{"compound": "orthorhombic RbAlO2 (rubidium aluminate)", "space_group": "No. 33", "system": "-3% biaxial strain in the (001) plane", "method": "GGA-PBE", "longest distance from Rb to its first shell of neighbours [Å]": 3.017, "strain normal to the (001) plane [%]": 2.398}
{"compound": "RbC8", "space_group": "Fddd", "system": "at 8 GPa", "method": "r²SCAN", "longest distance from Rb to its first shell of neighbours [Å]": 2.970, "change in volume [%]": -10.62}
{"compound": "orthorhombic NaRb3H4", "space_group": "No. 47", "system": "+0.5% uniaxial strain along [010]", "method": "GGA-PBE", "longest distance from Rb to its first shell of neighbours [Å]": 3.090, "mean transverse strain [%]": -0.088}
{"compound": "monoclinic RbAlPBr", "space_group": "No. 9", "system": "+0.5% biaxial strain in the (100) plane", "method": "GGA-PBEsol", "longest distance from Rb to its first shell of neighbours [Å]": 3.853, "strain normal to the (100) plane [%]": -0.470}